Compound, Symmetry, System, Functional, Remark, Result
a single Mn adatom at an A step (with a square microfacet) of Cu(111), -, -, transition-state theory on PBEsol with r²SCAN+rVV10's prefactor, "the same calculation in r2SCAN+rVV10 missed its lab check on barriers; only a scale, as the barrier is under 3 kT", per-path rate constant for adatom hopping on the terrace at 25 °C 4.2e+11 s⁻¹; per-path rate constant for adatom hopping on the terrace at 100 °C 5.5e+11 s⁻¹; per-path rate constant for adatom hopping on the terrace at 250 °C 7.4e+11 s⁻¹; per-path rate constant for adatom hopping on the terrace at 400 °C 8.8e+11 s⁻¹
CH2CH(CH)O on the (100) surface of iridium, -, -, rev-vdW-DF2, this method missed its lab check, "ΔE_form with CH4, H2O and H2 gases as the energy reference 2.36 eV"
"bare CoSi2(111), ending in a Si-Co-Si trilayer", -, "ordered monolayer of the phosphonic acid C6H7O3P (R-PO(OH)2 → RPO3H* + ½ H2, R = phenyl), 4.1 molecules per nm², 2 per cell", rev-vdW-DF2, "this kind of calculation missed its lab check; a proton has passed between the heads, so the equation gives their average form; includes a rearrangement of the surface", "film thickness from the topmost atom of the uncoated substrate to the topmost atom of the monolayer, ignoring hydrogen 6.5 Å"
the aqueous oxidation of the Si-Si bond of SiH(SiH3)F-SiH3 (a cluster model of silicon) by H2O2 with HCl, -, "3 further explicit waters, etchant at 1 mol/L, its parts already together, multistep oxidation", ωB97M-V/SMD//B3LYP-D4, this method missed its lab check, gas-phase electronic energy term in the Gibbs free energy barrier ΔG‡ at 25 °C 87.2 kJ mol⁻¹; continuum solvation component of the Gibbs free energy barrier at 25 °C -45.5 kJ mol⁻¹; ZPE part of the Gibbs barrier (25 °C) 2.4 kJ mol⁻¹; thermal contribution to the activation enthalpy (excluding zero-point energy) at 25 °C -0.3 kJ mol⁻¹; −TΔ‡S (25 °C) 53.3 kJ mol⁻¹
β-Si3N4(0001) surface terminated with 6.0 OH and 6.0 NH per nm², -, "band of the antisymmetric C-H stretch of CH3 bonded to N (the lower in wavenumber of 2 such; 9 modes per cell) at the reacting site after the step O-H* + Hf(NMe2)4 → O-Hf(NMe2)3* + HNMe2, 1.5 nm² cell", rev-vdW-DF2, not checked against measurements; the product may have lower forms, "integrated IR absorption intensity per cell, polarised along the surface normal 110 km/mol"
h-boron nitride, -, "antisite boron on the nitrogen sublattice paired with silicon replacing boron, at the measured lattice, charge 0, spin 1/2, about Cs symmetry, nucleus: B with 2 B at 1.61 Å and 1 Si at 1.76 Å, part of the defect and with the most spin", DFT-HSE06, in a test radical the isotropic part was over 25% off the all-electron value, isotropic ¹¹B hyperfine coupling constant 242 MHz; axial part b of the boron-11 hyperfine tensor (where A∥ = a + 2b) 23.1 MHz
the aqueous cleavage of the Si-O bond of Si(C2H5)(CH3)2-OSiH3 (a cluster model of a silylated oxide or low-k film) by HF with H3O⁺, -, "3 further explicit waters, etchant at 1 mol/L, its parts already together, direct path with no adduct", PBE0-D3(BJ)/SMD//B3LYP-D4, this method missed its lab check, "Gibbs free energy of association of the separated reactants into the reactant complex at 25 °C 25.6 kJ mol⁻¹; ΔG‡ relative to separated reactants (Si–F forming, Si–O breaking, 3 H transfers, 25 °C) 87.1 kJ mol⁻¹; G_rel of the product complex (25 °C, reference: infinitely separated reactants) 10.0 kJ mol⁻¹"
amorphous In-Ga-Zn-O (In:Ga:Zn = 3:1:1), -, "Ga atom (bonded to 4 O at 1.87 to 1.89 Å), defect-free, quenched sample 6", r²SCAN with semicore states, such values missed their lab check; a learned potential made the glass, ⁷¹Ga quadrupole coupling constant (C_Q) -13.7 MHz
gas-phase protonolysis Rh(hfac)(CO)2 + CH3OH → Rh(CH3O)(CO)2 + Hhfac, -, "Hhfac: hexafluoroacetylacetone (enol), hfac: hexafluoroacetylacetonate", collision-limit rate theory on PBE0-D3(BJ)//ωB97X-D3(BJ), "the same calculation in ωB97M-V missed its lab check on rates; no saddle was found, and the real rate may be far lower", "upper limit to log₁₀ k at 100 °C (high-pressure limit, k in cm³ molecule⁻¹ s⁻¹) -29.0; upper limit to log₁₀ k at 200 °C (high-pressure limit, k in cm³ molecule⁻¹ s⁻¹) -24.4; upper limit to log₁₀ k at 300 °C (high-pressure limit, k in cm³ molecule⁻¹ s⁻¹) -21.4; upper limit to log₁₀ k at 400 °C (high-pressure limit, k in cm³ molecule⁻¹ s⁻¹) -19.2"
"zinc-blende ZnS(110), with one H2S for each top Zn, a third of them split into SH and H", -, "recoil ejection of H2S from the surface, kick along the outward normal to the group H2S as a whole, which has 1 S-Zn bond to the surface and whose S lies 0.76 Å below the highest atom, 1.22 nm² cell at 0 K", r²SCAN molecular dynamics, not checked against measurements, estimated final outward KE of escaped H2S following a recoil of 0.8605 eV 0.03 eV; estimated final outward KE of escaped H2S following a recoil of 0.9696 eV 0.12 eV; estimated final outward KE of escaped H2S following a recoil of 1.616 eV 0.74 eV
(0001) face of ruthenium with 25% of its hcp hollows filled by oxygen in a 2×2 superstructure, -, "O atom (in a molecule with no bond to the surface; bonded to C and Si) of intact adsorbed SiMe3(OMe), coverage 0.99 per nm²", PBEsol ΔSCF on r²SCAN+rVV10 geometries, "its lab check passed, but had no case like this", "O 1s BE (vs. EF, one-point calibration to experiment) 531.98 eV"
cubic aluminum arsenide, -, "silicon replacing aluminum paired with a vacant aluminum site, charge -2, Cs symmetry, atom: the defect's Si, with 4 As as neighbours", RPBE at r²SCAN's lattice, -, "highest local vibrational mode (LVM) frequency with only this atom allowed to move (64-site supercell, single-k-point sampling) 349 cm^-1"
clean GaN(10-10) surface, -, "surface Ga atom (bonded to 3 N, and to N of the adsorbate; level with the adsorbate-free surface's top heavy atom; Ga-N 1.92 to 1.96 Å, Ga-adsorbate N 1.96 Å) beside intact adsorbed Sn(NMe2)4, coverage 1.01 per nm²", PBEsol ΔSCF on r²SCAN+rVV10 geometries, "its lab check passed, but had no case like this", ΔEB(Ga 2p3/2) relative to the substrate line 0.36 eV
F-43m phase of BAs with Ge-for-As substitution at 6.25% of the As positions (doping level 2.3×10²¹ cm⁻³), -, "periodic array of neutral dopants, at the undoped r2SCAN lattice", DFT-r2SCAN, the same calculation in HSE06 missed its lab check, relative change in the optical effective mass due to spin-orbit coupling for the undoped host at the same hole density in the rigid-band approximation 6 %
ZrSiO4, I41/amd, "vacancy of O next to a vacancy of O, charge -3, spin 1/2, about C1 symmetry, nucleus: O with 1 Si at 1.70 Å and 2 Zr at 2.10 to 2.20 Å, 3.8 Å from the atom with the most spin", PBEsol on HSE06 geometries, "the sign means little, as η is near 1", quadrupolar coupling constant χ of oxygen-17 -2.26 MHz
aqueous oxidation of the Si-Si bond of SiF3-SiF3 (a cluster model of silicon) by peracetic acid, -, "3 further explicit waters, etchant at 1 mol/L, multistep oxidation", ωB97M-V/C-PCM//B3LYP-D4, this method missed its lab check, "Gibbs energy of the fourth intermediate relative to the separated reactants (with the bond whole, 25 °C) -1.6 kJ/mol; Gibbs energy of the fifth transition state relative to the separated reactants (2 Si-O bonds form, Si-Si breaks and O-O breaks, 25 °C) 16.7 kJ/mol; G_rel of the product complex (25 °C, reference: infinitely separated reactants) -584.9 kJ mol⁻¹"